Simulation summary

formula & symmetry & case & functional & remark & net moment [μB per atom] \\
\hline
FeCo$_5$Pd$_2$ & P3m1, No. 156 & - & r2SCAN & - & 1.56 \\
TiFe$_2$In & P4/mmm, No. 123 & - & BEEF-vdW & - & 0.19 \\
EuOF & R-3m & (0001) surface, 12.8 Å film & HSE06 & - & 2.00 \\
AmOCl & P4/nmm, No. 129 & (101) facet, t$_{film}$ = 13.6 Å & HSEsol & - & 2.00 \\
LaVNiP$_2$ & I$\bar{4}$m2, No. 119 & - & HSE06 & - & 0.40 \\
Mn2Co3Si & Cmmm & - & r2SCAN & - & 1.52 \\
orthorhombic perovskite NaCoF$_3$ & - & - & r2SCAN & not the ground state & 0.60 \\
U$_2$Pt$_2$In & P4/mbm, No. 127 & (100) facet, t$_{film}$ = 3.8 Å & HSE06 & not the ground state & 1.15 \\